Calculated properties

DFT (PBE) gives Sr2CaTi2O7 (I4mm) (+1.5% uniaxial strain along [001], other dimensions held) a calculated E_g^dir of 2.174 eV.